Simulation summary

crystal & space group & functional & result \\
\hline
rhombohedral SrCr6S8 & R-3 & DFT (r2SCAN) & elastic constant (C15) 0.8 GPa \\
orthorhombic MnFe2 & Cmcm & DFT (r2SCAN) & formation energy 0.16 eV/atom \\
tetragonal Sc2CoZnC & P4/mmm & DFT (r2SCAN) & interband ε2 (3 eV) 12; interband ε2 (5 eV) 6.7 \\
trigonal TiRuCl6 & P31m & r2SCAN+U+rVV10 & field gradient Vzz (Ti) -4.80 ×10²¹ V/m²; field gradient's asymmetry (Ti) 0.00; quadrupole coupling size (Ti) 28.7 MHz; highest NQR line (Ti) 6.15 MHz; field gradient Vzz (Ru) 7.96 ×10²¹ V/m²; field gradient's asymmetry (Ru) 0.00 \\
orthorhombic Zr5Ru6Zn & Immm & DFT (r2SCAN) & states at the Fermi level per eV per atom of its element (Zr 4d) 0.26; states at the Fermi level per eV per atom of its element (Ru 4d) 0.30; states at the Fermi level per eV per atom of its element (Zn 3d) 0.013 \\
PtGe2 & P21/c & DFT (r2SCAN) & interband ε2 (3 eV) 18; interband ε2 (5 eV) 8.9 \\
monoclinic C8H12N6O4 & P2_1/c & r2SCAN+rVV10 & mean Bader basin volume (C) 7.5 Å³; mean Bader basin volume (H) 4.6 Å³; mean Bader basin volume (O) 16.7 Å³; mean Bader basin volume (N) 14.6 Å³ \\
monoclinic BiCuNpO6 & Cc & r2SCAN+U & electrons per atom (filled shells, Bi 6s) 1.8; band centre from the valence band top (filled shells, Bi 6s) -8.31 eV; electrons per atom (filled shells, Bi 6p) 1.1; band centre from the valence band top (filled shells, Bi 6p) -4.20 eV; electrons per atom (filled shells, Cu 3d) 9.2; band centre from the valence band top (filled shells, Cu 3d) -3.67 eV \\
triclinic ZrFe3Co3Ga6 & P-1 & DFT (r2SCAN) & formation energy -0.28 eV/atom \\
monoclinic PbCrVO5 & C2/c & r2SCAN+U & nearest neighbours (V–O) 1.69 Å; nearest neighbours (Cr–O) 1.92 Å; nearest neighbours (Pb–O) 2.22 Å \\
LaSc2Pd & P4/mmm & DFT (r2SCAN) & electrons per atom (filled shells, La 5d) 2.7; band centre from the Fermi level (filled shells, La 5d) -1.01 eV; electrons per atom (filled shells, La 4f) 0.1; band centre from the Fermi level (filled shells, La 4f) -0.56 eV; electrons per atom (filled shells, Sc 3d) 1.7; band centre from the Fermi level (filled shells, Sc 3d) -1.49 eV \\
triclinic vanadium(II) phosphate & P-1 & r2SCAN+U & net magnetic moment 0.00 μB/atom \\
orthorhombic Na2(SH)(SeH) & Pmc2_1 & DFT (r2SCAN) & field gradient Vzz (Na) -0.48 ×10²¹ V/m²; field gradient's asymmetry (Na) 0.66; quadrupole coupling size (Na) 1.19 MHz; highest NQR line (Na) 0.640 MHz; field gradient Vzz (Se) 42.5 ×10²¹ V/m²; field gradient's asymmetry (Se) 0.00 \\
orthorhombic Zr5Co2Bi2 & Cmce & DFT (r2SCAN) & sizes of spin moments (with spin-orbit coupling, Co) 0.63 μB \\
Y2RhIr3Si4 & P-4m2 & DFT (r2SCAN) & plasma frequency 4.03 eV; rms Fermi velocity 5.08 ×10⁵ m/s; resistivity times mean free path 18.7 ×10⁻¹⁶ Ω m²; lowest plasma frequency 3.72 eV; highest plasma frequency 4.59 eV; resistivity times mean free path along best axis 15.1 ×10⁻¹⁶ Ω m² \\
V2IrPd & P4/mmm & DFT (r2SCAN) & states at Fermi level with spin-orbit coupling 0.83 per eV per atom \\